When In2Se2S (#166) is calculated with r2SCAN+rVV10, the ΔEf is -0.67 eV/atom.
We ran PBEsol on He_i in LaRhAuSi (lanthanum rhodium gold silicide) (#63) and found that its binding energy Eb of one inserted He atom is -1.36 eV, its lattice volume expansion due to a single helium interstitial is 4.8 Å³ and its change in total magnetic moment of the cell on adding one He atom is 0.00 μ_B.
When WFeSi (F-43m) is calculated with r2SCAN, the ΔEf is -0.16 eV/atom.
We ran r2SCAN+rVV10 on CoRuSbTe3(001) surface (#4) (non-spin-polarized) and found that its surface formation energy is 0.92 J/m2.
When K2HgSe (Fm-3m) is calculated with QSGW, the theoretical band-gap energy is 3.63 eV.
When Ga2GeO5 (#2) is calculated with r2SCAN, the ΔEf is -1.97 eV/atom.
We ran r2SCAN+rVV10 on PbO (lead(II) oxide) (#62) and found that its bulk modulus K is 27 GPa. Experiment gives PbO (phase not stated) a bulk modulus of 23.1 GPa.
When Rb3CuZn2Mo4O16 (#122) is calculated with r2SCAN, the bulk modulus K is 30 GPa.
We ran r2SCAN on NaCoTiO4 (P-1) and found that its magnetic moment is 0.00 μB per atom.
We ran r2SCAN on Lu2NiSn6 (Cmmm) and found that its bulk modulus K is 71 GPa.
We ran r2SCAN on TiTa2Fe2CoAs3 (#44) and found that its crystal density is 9.98 g cm⁻³, its ΔE vs. competing phases is 49 meV per atom and its cohesive energy (E_coh) is 5.33 eV/atom.
We ran r2SCAN on Ga2Nb5O10 (gallium niobium oxide) (#38) and found that its volume per atom is 16.0 Å³/atom.
When YScSe3 (Fddd) is calculated with r2SCAN+rVV10, the crystal density is 4.74 g cm⁻³, the ΔE vs. competing phases is 25 meV per atom and the cohesive energy (E_coh) is 5.38 eV/atom.
When intermetallic CsLi2Pt6In9 (#129) is calculated with r2SCAN, the G is 22 GPa and the Young modulus is 58 GPa.
We ran r2SCAN on Mg2RhCu3 (P63/mmc) and found that its ΔEf is -0.19 eV/atom.
We ran band alignment (HSE06, as a correction to r2SCAN+rVV10) on BeZnAsI(010) surface (#33) (remark: about 0.3 eV less on a face of like energy; a learned potential puts a cut that couldn't be used 0.06 J/m² lower) and found that its E(O₂/H₂O) − EV (HSE06, pH 7) is 0.80 eV and its lesser of the H₂ and O₂ evolution margins in neutral water at the lowest-energy facet with the HSE06 hybrid functional is 0.80 eV.
We ran r2SCAN+rVV10 on Ac4Ga2AsN5 (C2/c) and found that its crystal density is 8.52 g cm⁻³, its ΔE vs. competing phases is 158 meV per atom and its cohesive energy (E_coh) is 5.15 eV/atom.
When HoScSe (holmium scandium selenide) (#129) is calculated with r2SCAN, the volume per atom is 24.5 Å³/atom.
We ran r2SCAN+rVV10 on Hg9Se (mercury selenide) (#2) and found that its ΔEf is -0.01 eV/atom.
We ran HSE06 on BaHgZn3Te5 (barium mercury zinc telluride) (#198) and found that its theoretical Eg^dir is 1.45 eV.
When GaCl3 (gallium trichloride) (#14) is calculated with r2SCAN, averaged at 300 K, over all directions, the average effective mass of holes is 4.25 m_e.
We ran r2SCAN on intermetallic NbPt (#59) and found that its G is 111 GPa and its Young modulus is 290 GPa.
When intermetallic Hf2Sn (#62) is calculated with r2SCAN, the crystal density is 12.25 g cm⁻³, the ΔE vs. competing phases is 28 meV per atom, the cohesive energy (E_coh) is 5.69 eV/atom and the total DOS at the Fermi energy is 0.65 per eV per atom.
When intermetallic LaTh3Al8 (#191) is calculated with r2SCAN, the G is 59 GPa and the Young modulus is 144 GPa.
We ran r2SCAN on CsInO2 (cesium indium oxide) (#166) and found that its ΔEf is -1.63 eV/atom.
We ran r2SCAN+rVV10 on Rb2GdScO4 (rubidium gadolinium scandium oxide) (#10) and found that its highest magnetic moment on any atom is 6.85 μ_B, its spontaneous magnetization is 0.00 T and its magnetic energy difference ΔE = E_other − EFM (lowest-energy other order) is -1.9 meV per magnetic atom.
We ran r2SCAN on intermetallic Mg2Ta2W4Ru3 (#139) and found that its G is 100 GPa and its Young modulus is 247 GPa.
When Ca3MgTeSe3 (P4/mmm) is calculated with HSE06 with spin-orbit coupling, the difference between the direct and fundamental band gaps (HSE06+SOC) is 0.37 eV and the HSE06 band gap reduction due to spin-orbit coupling is 0.19 eV.
We ran r2SCAN on ThAgSbO (P4/nmm) and found that its ΔEf is -1.90 eV/atom.
When the (0001) surface of NaNbTe2 (P63/mmc) is calculated with r2SCAN+rVV10 (remark: may be polar), the surface formation energy is 0.85 J/m2.
We ran r2SCAN on Hf2TlB3 (hafnium thallium boride) (#187) and found that its G is 96 GPa and its Young modulus is 239 GPa.
We ran r2SCANh on TlIn4Al6IrO18 (#162) and found that its ΔEf is -2.37 eV/atom.